First-principles data

## HfTaIn4 (P4/mmm), +2% biaxial strain in the (001) plane
DFT (r2SCAN) results
remark: without LO-TO splitting
highest Γ-point phonon frequency: 168 1/cm

## RuSn2 (I4/mcm), under biaxial strain of +0.8% in the (100) plane
hybrid DFT (HSE06) results
remark: without LO-TO splitting
highest Γ-point phonon frequency: 232 1/cm

## NbNi2Si2 (P4/mbm)
DFT (PBEsol) results
remark: without LO-TO splitting
highest Γ-point phonon frequency: 390 1/cm

## Zr2Ti3VO2 (Imm2)
DFT (r2SCAN) results
remark: without LO-TO splitting
highest Γ-point phonon frequency: 527 1/cm

## Sr3Lu2O5Te (P4/mmm)
SevenNet-l3i5 (machine-learned potential) results
remark: without LO-TO splitting
highest Γ-point phonon frequency: 673 1/cm

## BaRuFeS6 (P-6m2)
DFT (r2SCAN) results
remark: without LO-TO splitting
highest Γ-point phonon frequency: 421 1/cm

## In2GeTe (I-42d), -0.8% biaxial strain in the (001) plane
DFT (PBEsol) results
remark: without LO-TO splitting
highest Γ-point phonon frequency: 241 1/cm

## MgCdZnSe3 (R3m)
SevenNet-l3i5+D3(BJ) (machine-learned potential) results
remark: without LO-TO splitting
highest Γ-point phonon frequency: 283 1/cm

## TiCo7 (Fm-3m)
DFT (r2SCAN) results
remark: doubtful; without LO-TO splitting
highest Γ-point phonon frequency: 313 1/cm

## IrN2 (P21/c), +2.4% axial strain in the [010] direction
hybrid DFT (HSE06) results
remark: without LO-TO splitting
highest Γ-point phonon frequency: 957 1/cm

## La3BiO3 (C2/m)
hybrid DFT (HSE06) results
remark: without LO-TO splitting
highest Γ-point phonon frequency: 466 1/cm

## ZrTaSnS6 (P3m1), at 2 GPa
r2SCAN+D3(BJ) results
remark: without LO-TO splitting
highest Γ-point phonon frequency: 386 1/cm